Within DFT-r2SCAN, lithium thiocyanate [C2/m] is found to have a crystal density of 1.60 g/cm3, an energy relative to competing phases of 145 meV atom⁻¹ and a cohesive energy per atom of 4.66 eV atom⁻¹.
Na₂LuO₂ (sodium lutetium oxide) [R3̄m] was studied in r2SCAN+rVV10, where its calculated electronic band gap equals 0.00 eV.
Within DFT-r2SCAN, CuRhO₂ (copper rhodium oxide) [P6₃/mmc] (temperature: 300) is found to have a 4-phonon to total scattering rate ratio for heat-carrying modes (phonon BTE, r2SCAN, 300 K) of 13 % and a cutoff MFP giving half of the total lattice thermal conductivity at room temperature by the BTE with the r2SCAN meta-GGA of 141.5 nm.
Within DFT-r2SCAN, Hf₃N₂S [P6̄m2] (wavelength: 633, thickness: 10) is found to have a CIELAB b* of 4, a CIE 1976 a,b chroma of 5, a solar absorptance of a flat surface of 40 %, a daylight transmittance at a film thickness of 10 nm of 22 %, a width of the photon-energy range with indefinite permittivity of 0.00 eV and a difference in %R between polarizations (λ = 633 nm) of 25 points.
Within DFT-r2SCAN, Pt₅GaBi intermetallic [P4/mmm] is found to have a mean atomic volume of 17.1 Å³ per atom.
CsRbS [P4/nmm] was studied in r2SCAN+rVV10, where its magnetic moment equals 0.00 μB/atom.
Cs2MnBr6 [Fm-3m] was studied in r2SCAN+U+rVV10, where its magnetic moment equals 0.00 μB/atom.
Within DFT-r2SCAN, CuLi₂BSb₂ [P4̄m2] is found to have a calculated electronic band gap of 0.00 eV.
Within r2SCAN+rVV10, Rb₂BiInBr₆ (rubidium bismuth indium bromide) [P1̄] is found to have a magnetic moment of 0.00 μB/atom.
Within r2SCAN+rVV10, CsCdScSe₃ (cesium cadmium scandium selenide) [Cmcm] is found to have a mean atomic volume of 29.2 Å³ per atom.
Within DFT-r2SCAN, Pt₅TlSb (platinum thallium antimonide) [P4/mmm] is found to have a magnetic moment of 0.00 μB/atom.
Within r2SCAN+rVV10, Tl₃PTeSe₂ [Cm] is found to have a calculated minimum direct band gap of 1.11 eV.
Within DFT-r2SCAN, chalcopyrite BeSiP₂ is found to have a highest hole effective mass in any crystal direction of 0.43 m₀, a VB1–VB2 splitting at the VBM of 0.01 eV, a closest approach in energy of the next band to the lowest conduction band in the vicinity of the CBM of 0.00 eV, a smallest separation ΔE_min to the next band for near-edge hole states of 0.00 eV, a splitting between the spin-up and spin-down conduction band minima of 0.00 eV and an energy separation between the VBM and the opposite-spin valence band edge of 0.00 eV.
Within DFT-r2SCAN, Mo₄Ti₃B₈C₂ [Immm] is found to have a formation enthalpy of -0.71 eV atom⁻¹.
Within DFT-HSE06, thallium chloride [Cmcm] is found to have a calculated electronic band gap of 3.05 eV. In the lab, TlCl (Pm-3m) shows a band gap of 3.22 eV (indirect).
Li₄BN₅ [C2/m] was studied in DFT-HSE06, where its magnetic moment equals 0.00 μB/atom.